Simulation summary

TiN(100) (clean surface), reaction BuSH → SH* + C4H9* (BuSH = butanethiol), lateral cell area: 1.16 nm²; optB88-vdW//r2SCAN+rVV10 (remark: not checked against measurements); reaction energy (from the separated reactants to the adsorbed products): -1.47 eV
BF* + * → B* + F* on Mo(111), with * a surface site; RPBE//rev-vdW-DF2 (remark: not checked against measurements); reaction energy (each species adsorbed separately): -0.26 eV
reaction Ru(PhEt)(chd)* + O* → Ru(chd)* + cyclo[C(CH2CH3)(O)CHCHCHCHCH]* on Ru(0001), PhEt: ethylbenzene, chd: 1,3-cyclohexadiene; rev-vdW-DF2 (remark: this method puts whole depositions too far uphill); reaction energy (each species adsorbed separately): -1.08 eV
amorphous CaMgSi2O6, reaction Si-O + H2O → Si-OH + H-O of one molecule with one Si-O bond, lowest found in a search over such bonds; rev-vdW-DF2 on r2SCAN+rVV10 geometries (remark: the same calculation in r2SCAN+rVV10 missed its lab check on reaction energies; a learned potential made the glass; the search is unsure in glasses with a metal); reaction energy (from the free gas and the empty glass, negative if favourable): -0.82 eV
dissociation of adsorbed CH2CHCHC into CHCHCHC* and H* on Al-terminated Al3Ti(110); rev-vdW-DF2 (remark: not checked against measurements); reaction energy (each species adsorbed separately): 0.08 eV
reaction TiBr4* + SiCl3* → TiBr3* + SiBrCl3* on Si-terminated C49-TiSi2(021) (axes a < c < b); optB88-vdW//rev-vdW-DF2 (remark: this method puts whole depositions too far uphill; the surface itself rearranges); reaction energy (each species adsorbed separately): -0.14 eV
decomposition of adsorbed CCHCHCHCHC to adsorbed CHCHCHCHC and adsorbed atomic carbon on the Ir(111) surface; rev-vdW-DF2 (remark: not checked against measurements); reaction energy (each species adsorbed separately): 0.08 eV
splitting of Al(CH3)F* into AlF* and CH3* on Al-terminated γ-TiAl(110); rev-vdW-DF2 (remark: this method puts whole depositions too far uphill); reaction energy (each species adsorbed separately): 0.59 eV
scission of surface-bound Al(CH2CHCH2)(CH3)2 into surface-bound Al(CH2CHCH2)(CH3) and CH3 on the Al/Co termination of CoAl(110); r2SCAN+rVV10//rev-vdW-DF2 (remark: this method puts whole depositions too far uphill; a bond is so stretched that an adsorbate may be little more than its pieces; the slab's lower magnetic state isn't used); reaction energy (each species adsorbed separately): -0.71 eV
a-HfO2 with a surface OH coverage of 6.7 per nm², reaction [C2H5S]* + HfCp(NMe2)3 → NMe2* + [C2H5S]Hf(C5H5)(NMe2)2 (HfCp(NMe2)3 = (cyclopentadienyl)tris(dimethylamido)hafnium) at a full inhibitor layer of ethanethiol (bound by EtSH + OH* → C2H5S* + H2O; 3.3 per nm²), less one molecule per cell,, lateral cell area: 1.19 nm²; optB88-vdW//r2SCAN+rVV10 (remark: not checked against measurements; one patch of a glass that a learned potential made); reaction energy (from the separated reactants to the adsorbed products): -1.17 eV
a-TiO2 with a surface OH coverage of 4.1 per nm², reaction O-H* + Ru(EtCp)2 → O-Ru(EtCp)* + EtCpH (Ru(EtCp)2 = bis(ethylcyclopentadienyl)ruthenium) at a full inhibitor layer of 3-hexyne (bound by hexyne + H* → C6H11*; 2.7 per nm²), lateral cell area: 1.46 nm²; HSE06-D3(BJ)//r2SCAN+rVV10 (remark: not checked against measurements; one patch of a glass that a learned potential made); reaction energy (from the separated reactants to the adsorbed products): 2.54 eV
Al(CH3)* + H* → Al* + CH4* on the W(110) surface; r2SCAN+rVV10//rev-vdW-DF2 (remark: this method puts whole depositions too far uphill); reaction energy (each species adsorbed separately): 0.98 eV